{"compound": "(2×1)-reconstructed Ge(100) surface with each dimer atom capped by one H", "system": "F atom (bonded to Ge of the surface; 0.7 Å above the adsorbate-free surface's top heavy atom) of reacted ClF3 (split into ClF (on H) and 2 × F (on Ge)), areal coverage of 0.78 per square nanometer", "method": "r²SCAN ΔSCF on r²SCAN+rVV10 geometries", "remark": "not checked against measurements; other products may be lower", "core-level F 1s binding-energy shift relative to F bonded to Cl in gaseous ClF3, a mean over 3 such atoms [eV]": -4.06, "initial-state part of the F 1s BE shift, referenced to F bonded to Cl in gaseous ClF3, mean over 3 such atoms [eV]": -1.95, "final-state effect on the F 1s BE shift, referenced to F bonded to Cl in the gas-phase ClF3 molecule (average of 3 such atoms) [eV]": -2.11}
{"compound": "bare Ta(110) slab", "system": "F atom (in C4F2; bonded to C; F-C 1.38 Å) of reacted hexafluorobutadiene (split into 4 × F (on Ta) and C4F2 (on Ta)), areal coverage of 0.81 per square nanometer", "method": "r²SCAN ΔSCF on r²SCAN+rVV10 geometries", "remark": "not checked against measurements; other products may be lower", "ΔEB(F 1s) + Φ(adsorbate-free surface), relative to gaseous C4F6 F bonded to C at 1.31 Å [eV]": -4.67, "initial-state part of the F 1s shift (relative to F bonded to C in gaseous C4F6, F-C 1.31 Å, after adding the adsorbate-free surface's work function) [eV]": -1.46, "final-state (screening) part of the F 1s shift (relative to F bonded to C in gaseous C4F6, F-C 1.31 Å, after adding the adsorbate-free surface's work function) [eV]": -3.21}
{"compound": "(2×1)-reconstructed Si(100) surface with each dimer atom capped by one Cl", "system": "F atom (in F5Ta; bonded to Ta, and to Si of the surface) of reacted TaF5 (turned into ClF5Ta (with Cl from the slab, on Si)), areal coverage of 0.85 per square nanometer", "method": "PBEsol ΔSCF on r²SCAN+rVV10 geometries", "remark": "not checked against measurements; other products may be lower", "core-level F 1s binding-energy shift relative to F bonded to Ta in gaseous TaF5, a mean over 5 such atoms [eV]": -1.08}
{"compound": "bare Al(111) slab", "system": "F atom (bonded to C; F-C 1.34 Å; one of 2 alike) of intact adsorbed hexafluorobutadiene, areal coverage of 0.91 per square nanometer", "method": "r²SCAN ΔSCF on r²SCAN+rVV10 geometries", "remark": "not checked against measurements; at best metastable, as a reacted form is lower", "ΔEB(F 1s) + Φ(adsorbate-free surface), relative to gaseous C4F6 F bonded to C at 1.35 Å [eV]": -2.79, "initial-state part of the F 1s shift (relative to F bonded to C in gaseous C4F6, F-C 1.35 Å, after adding the adsorbate-free surface's work function) [eV]": -0.67, "final-state (screening) part of the F 1s shift (relative to F bonded to C in gaseous C4F6, F-C 1.35 Å, after adding the adsorbate-free surface's work function) [eV]": -2.12}
{"compound": "fluorinated wurtzite ZnO(10-10), with 11.9 F per nm²", "system": "F atom (bonded to 3 Zn of the surface) of reacted F2 (split into 2 × F (on Zn)), coverage 0.75 per nm²", "method": "r²SCAN ΔSCF on r²SCAN+rVV10 geometries", "remark": "not checked against measurements; the surface is metastable, as it has a lower form; other products may be lower", "F 1s binding energy shift relative to F bonded to F in gas-phase F2 [eV]": -4.81, "F 1s initial-state shift vs F bound to F in gaseous F2 [eV]": -1.73, "final-state contribution ΔE_final to the F 1s BE shift from F bonded to a neighboring F in gaseous F2 [eV]": -3.08}
{"compound": "bare Mo(110) slab", "system": "F atom (bonded to C, and to Mo of the surface; one of 2 alike) of intact adsorbed CF2, areal coverage of 0.89 per square nanometer", "method": "r²SCAN ΔSCF on r²SCAN+rVV10 geometries", "remark": "not checked against measurements; at best metastable, as a reacted form is lower", "ΔBE(F 1s) vs. F bonded to C in CF2(g) (adsorbate-free surface work function Φ added) [eV]": -4.80, "F 1s BE shift, initial-state part (adsorbate-free surface WF added, reference: F bonded to C in gas-phase CF2) [eV]": -0.65, "F 1s BE shift due to final-state effects, referenced to F bound to C in CF2 vapor (WF of the adsorbate-free surface added to the BE) [eV]": -4.15}
{"compound": "clean β-Ga2O3(010) surface", "system": "F atom (in F4Mo; bonded to Mo, and to Ga of the surface; F-Mo 1.99 Å, F-surface Ga 1.94 Å) of reacted MoF6 (split into F4Mo (on Ga and O) and 2 × F (on Ga)), areal coverage of 0.73 per square nanometer", "method": "PBEsol ΔSCF on r²SCAN+rVV10 geometries", "remark": "not checked against measurements; the surface is metastable, as it has a lower form; other products may be lower; less sure, as electrons probably drifted into a level that the hole pulls down", "F 1s XPS chemical shift referenced to the F atom bonded to Mo in the free MoF6 molecule [eV]": -1.45}
{"compound": "rock-salt MgO", "system": "Al–F defect pair (Al(Mg)–F(O)), charge 0, atom: F with 5 Mg at 1.81 to 2.36 Å, part of the defect", "method": "HSE06 ΔSCF on r²SCAN geometries", "remark": "such values missed their lab check, which had only other elements", "F 1s core-level binding energy shift relative to substitutional F on the O site in charge state +1 [eV]": -2.37}